DFT results

crystal & symmetry & case & method & remark & energy of substitution [eV] \\
\hline
Y2GaAlO6 & #146 & indium incorporated on the yttrium sublattice (InY) (site 1 of 2), 1/8 substitution & PBE+rVV10L & doubtful: it includes the strain energy of another functional's geometry & 4.7 \\
CeB6 & #221 & lanthanum incorporated on the cerium sublattice (LaCe), 1/4 substitution & r2SCAN+rVV10 & doubtful: it includes the strain energy of another functional's geometry & -0.4 \\
InB3P2Sb2 & #160 & magnesium incorporated on the indium sublattice (MgIn), 1/4 substitution & rVV10 & doubtful: it includes the strain energy of another functional's geometry & -1.1 \\
MgCdZn2O4 & #38 & gallium incorporated on the cadmium sublattice (GaCd), 1/4 substitution & PBEsol & - & -1.8 \\
Pt5NiGe3Si & Amm2 & As substituting for Ge (7-fold site), 1 in 9 & PET-MAD-S 1.6 (machine-learned potential) & - & 0.4 \\
SnGeS4 & P-3m1 & Sb substituting for S (next to 3 Ge), 1 in 16 & rev-vdW-DF2 & - & 1.4 \\
VNb2CN2 & #187 & molybdenum incorporated on the vanadium sublattice (Mo_V), 1/4 substitution & PBE & doubtful: it includes the strain energy of another functional's geometry & 0.6 \\
YPdAl & #157 & zinc incorporated on the palladium sublattice (ZnPd) (9-fold site), 1/9 substitution & PET-OMat-S (machine-learned potential) & doubtful: it relaxed to a cell whose proportions differ from the given one's by over 8% & 1.2 \\
TaMo3S8 & Pmm2 & Br substituting for S (site 1 of 4), 1 in 16 & rev-vdW-DF2 & - & 0.1 \\
Sn3Ge2SiN8 & Imm2 & Ga substituting for Ge, 1 in 4 & r²SCAN & - & 0.5 \\
ordered Sn0.5Ge0.5O2 & #113 & silver incorporated on the tin sublattice (AgSn), 1/4 substitution & r²SCAN & doubtful & 6.7 \\
HfOs & #166 & niobium incorporated on the hafnium sublattice (NbHf), +2% biaxial strain in the (111) plane, 1/16 doping & PET-OMat-S (machine-learned potential) & - & 1.2 \\
Ti2InN MAX phase & - & zinc incorporated on the indium sublattice (ZnIn), 1/8 substitution & LDA & doubtful: it includes the strain energy of another functional's geometry & 0.2 \\
Ga2Al2N2AsP & #3 & silicon incorporated on the phosphorus sublattice (SiP), 1/4 substitution & r²SCAN & - & 2.3 \\
YC2 & #71 & calcium incorporated on the yttrium sublattice (CaY), +1% biaxial strain in the (100) plane, 1/8 doping & PBE & - & 0.7 \\
fluorite-type PtGa2 & #225 & cobalt incorporated on the platinum sublattice (CoPt), 1/8 substitution & r²SCAN & doubtful & 1.6 \\